Crystal; Case; Method; Remark; Result
isolated neutral H–Ba atom pair; energies in the center-of-mass system, collision at zero impact parameter, lowest state found; scalar-relativistic PBE0; not checked against measurements; "minimum interatomic separation R_min in a collision at 1 eV 1.464 Å; minimum interatomic separation R_min in a collision at 3 eV 1.335 Å; minimum interatomic separation R_min in a collision at 10 eV 1.100 Å; minimum interatomic separation R_min in a collision at 30 eV 0.849 Å; minimum interatomic separation R_min in a collision at 100 eV 0.583 Å; minimum interatomic separation R_min in a collision at 300 eV 0.3747 Å"
isolated neutral Cl–Ag atom pair; energies in the center-of-mass system, collision at zero impact parameter, lowest state found; scalar-relativistic r²SCAN; not checked against measurements; "minimum interatomic separation R_min in a collision at 1000 eV 0.567 Å; minimum interatomic separation R_min in a collision at 3000 eV 0.3861 Å"
an isolated pair of neutral Al and V atoms; lowest electronic state found, head-on collision, by centre-of-mass energy; scalar-relativistic r²SCAN; "not checked against measurements; r2SCAN's free V atom has a configuration that isn't the lowest in CCSD(T)"; "minimum interatomic separation R_min in a collision at 1 eV 1.834 Å; minimum interatomic separation R_min in a collision at 3 eV 1.697 Å; minimum interatomic separation R_min in a collision at 10 eV 1.436 Å; minimum interatomic separation R_min in a collision at 30 eV 1.177 Å; minimum interatomic separation R_min in a collision at 100 eV 0.913 Å"
isolated neutral C–K atom pair; energies in the center-of-mass system, collision at zero impact parameter, lowest state found; scalar-relativistic CCSD(T); not checked against measurements; "minimum interatomic separation R_min in a collision at 1000 eV 0.3176 Å; minimum interatomic separation R_min in a collision at 3000 eV 0.1884 Å"
an isolated pair of neutral Ar and Pt atoms; lowest electronic state found, head-on collision, by centre-of-mass energy; scalar-relativistic CCSD(T); not checked against measurements; "minimum interatomic separation R_min in a collision at 300 eV 0.847 Å; minimum interatomic separation R_min in a collision at 1000 eV 0.614 Å; minimum interatomic separation R_min in a collision at 3000 eV 0.4326 Å"
isolated neutral N–Ar atom pair; energies in the center-of-mass system, collision at zero impact parameter, lowest state found; scalar-relativistic PBE0; not checked against measurements; "minimum interatomic separation R_min in a collision at 1 eV 2.129 Å; minimum interatomic separation R_min in a collision at 3 eV 1.715 Å; minimum interatomic separation R_min in a collision at 10 eV 1.200 Å; minimum interatomic separation R_min in a collision at 30 eV 0.970 Å; minimum interatomic separation R_min in a collision at 100 eV 0.747 Å; minimum interatomic separation R_min in a collision at 300 eV 0.535 Å"
isolated neutral Zn–Lu atom pair; energies in the center-of-mass system, collision at zero impact parameter, lowest state found; scalar-relativistic Hartree-Fock; not checked against measurements; "minimum interatomic separation R_min in a collision at 1 eV 2.431 Å; minimum interatomic separation R_min in a collision at 3 eV 2.113 Å; minimum interatomic separation R_min in a collision at 10 eV 1.713 Å; minimum interatomic separation R_min in a collision at 30 eV 1.393 Å; minimum interatomic separation R_min in a collision at 100 eV 1.100 Å; minimum interatomic separation R_min in a collision at 300 eV 0.864 Å"
isolated neutral N–In atom pair; energies in the center-of-mass system, collision at zero impact parameter, lowest state found; scalar-relativistic Hartree-Fock; not checked against measurements; "minimum interatomic separation R_min in a collision at 1 eV 1.822 Å; minimum interatomic separation R_min in a collision at 3 eV 1.657 Å; minimum interatomic separation R_min in a collision at 10 eV 1.410 Å; minimum interatomic separation R_min in a collision at 30 eV 1.148 Å; minimum interatomic separation R_min in a collision at 100 eV 0.872 Å; minimum interatomic separation R_min in a collision at 300 eV 0.652 Å"